Calculated properties

| formula | symmetry | case | theory | remark | result |
|---|---|---|---|---|---|
| BeInAlSe4 | I-4 | - | RS-DDH | - | computed energy gap 2.77 eV |
| V4CP2N | P-3m1 | - | rev-vdW-DF2 | - | electronic density of states near the Fermi level (within about 0.2 eV) 0.591 states/eV per atom |
| RhAl3 | Pm-3m | - | SCAN | - | volume per atom 14.1 A^3/atom |
| B6Ge | R-3m | - | PET-OMat-S (machine-learned potential) | - | C44 80.85 GPa; Voigt-Reuss-Hill Poisson ratio ν_VRH 0.227; isotropic aggregate V_P 9.119 km/s; polycrystalline transverse sound velocity 5.421 km/s; Debye temperature from elastic wave velocities 843.3 K |
| Cd2Zn2SeS3 | C2 | same cell size and shape as Mg2Zn2SeS3 | DFT-r2SCAN | without LO-TO splitting | highest phonon wavenumber at q = 0 (without LO–TO splitting) 337 cm^-1 |
| Sc3RuAg2 | P4/mmm | - | optB88-vdW | - | electronic density of states near the Fermi level (within about 0.4 eV) 0.761 states/eV per atom |
| Au2GeS3 | Cmc2_1 | - | DFT-PBEsol | - | formation enthalpy -0.15 eV per atom |
| Fr2CsK3Br6 | C2/m | - | DFT-HSE06 | - | computed energy gap 5.20 eV |